Within r²SCAN, MoAl (space group Pmma) is found to have a density ρ of 6.736 g cm⁻³, an average distance from each atom to its closest neighbor of 2.702 Å, a lattice parameter along the a axis of 4.534 Å, a cell parameter along the b axis of 2.717 Å, a lattice parameter c of 4.920 Å and an average nearest-neighbor distance at the 12-coordinate Al site of 2.782 Å.
AlBN2 (space group R3m) (at a pressure of 5 GPa) was studied in r²SCAN, where its calculated E_g equals 3.5 eV.
V5Cr3 (space group R32) was studied in vdW-DF3-opt2, where its atomic volume equals 13 Å3/atom.
In3Al4P4As3 (space group R3m) was studied in GFN1-xTB (tight binding), where its atomic volume equals 24 Å3/atom.
CaB2SiO6 (space group R-3) was studied in PBEsol, where its elastic stiffness c33 equals 169.3 GPa, its elastic stiffness c44 equals 51.24 GPa, its Hill-averaged Poisson ratio equals 0.272, its longitudinal wave velocity of the polycrystalline aggregate equals 8.792 km s⁻¹, its speed of sound (shear waves, polycrystal) equals 4.917 km s⁻¹ and its θ_D from elastic constants equals 772.1 K.
TiRh2Ge (space group I4/mmm) was studied in HSE06, where its atomic volume equals 14 Å3/atom.
Within HSE06, CaPtAuIn (space group R3m) is found to have a calculated E_g of 0.0 eV.
KAgO2 (space group Cmcm) was studied in LDA, where its E_form equals -1.0 eV/atom.